Al2Pd4CaSr (No. 25), superlattice with 1/1 periodicity; DFT (PBEsol); formation energy from the elements: -0.7 eV/atom
SnMgN2 (No. 8); RPA@r2SCAN; formation energy from the elements: -0.4 eV/atom
V5Nb5Ta2 (No. 13), superlattice with 2/2 periodicity; DFT (r2SCAN); formation energy from the elements: 0.0 eV/atom
VLaN2 (No. 123); hybrid DFT (HSE06); formation energy from the elements: -1.2 eV/atom
YCaSeS (No. 99), superlattice with 4/4 periodicity; MACE-MPA-0 (machine-learned potential); formation energy from the elements: -2.0 eV/atom
Si2Ge2N4SO (No. 8), superlattice with 1/1 periodicity; hybrid DFT (HSE06) (remark: doubtful: two programs disagree under PBEsol); formation energy from the elements: -0.8 eV/atom
Sn2PbS2Se (No. 36); DFT-LDA (remark: doubtful: it includes the strain energy of another functional's geometry); formation energy from the elements: -0.5 eV/atom
Hf4Cr2ZnCd (Pmmm), 2 + 2 superlattice; DFT (PBEsol); formation energy from the elements: 0.0 eV/atom
Na2GeO3 (Cmc21); SOGGA; formation energy from the elements: -1.8 eV/atom
Pt3Pd3Ti2 (No. 166), superlattice with 2/2 periodicity; DFT (r2SCAN); formation energy from the elements: -0.8 eV/atom
Pt3Pd3Ta2Mg4 (No. 123), superlattice with 1/1 periodicity; hybrid DFT (HSE06); formation energy from the elements: -0.8 eV/atom
Co2Ti2SiGe (No. 11), superlattice with 2/2 periodicity; DFT (r2SCAN); formation energy from the elements: -0.7 eV/atom
B1 PbS; DFT (PBEsol); formation energy from the elements: -0.6 eV/atom [lab value: formation enthalpy -100.4 kJ/mol (298 K)]
SrCdSb2 (P4/nmm); PBEsol+D3(BJ); formation energy from the elements: -0.6 eV/atom
RhIrFe2Ti4 (No. 123), superlattice with 1/1 periodicity; MACE-MPA-0 (machine-learned potential); formation energy from the elements: -0.6 eV/atom
RuGe (No. 221); RPA@r2SCAN; formation energy from the elements: -0.2 eV/atom